LDA run on cubic TlNaGeF6 (110) [F-43m], 8.8 Å film finished: theoretical band gap = 5.11 eV
PBEsol run on Na3YIn2S6 [C2/m] finished: mass per unit volume = 3.777 g/cc, avg. NN distance rNN = 2.697 Å, unit cell dimension a = 6.649 Å, unit-cell parameter b = 11.52 Å, lattice parameter c = 7.013 Å, ∠(a, c) of the conventional cell = 108.4 °
PBEsol run on trigonal Zn2CdS2Se (11-20) [P3m1], 5.9 Å film finished: surface formation energy = 0.39 J m⁻²
r2SCAN+D4 run on In6Te2SeS3 [Cm] finished: theoretical band gap = 0.84 eV